First-principles data

[DFT (PBE)] CuPt-ordered GaAlAs2, +1.5% axial strain in the [0001] direction: unit-cell parameter a = 4.057 Å, c lattice constant = 20.21 Å, mass density = 4.263 g/cm^3, avg. NN distance rNN = 2.493 Å, distance from arsenic to the closest atom in its first coordination shell = 2.488 Å, distance from As to its farthest first-shell neighbor = 2.521 Å